Computed values

CaTi2Sn2 [P4/nmm]
functional: DFT-PBEsol
mass density: 5.188 g/cm³
mean distance to the closest neighbouring atom: 2.881 angstrom
cell parameter a: 4.319 angstrom
lattice parameter c: 12.81 angstrom
average Sn-site bond length (first coordination sphere): 2.894 angstrom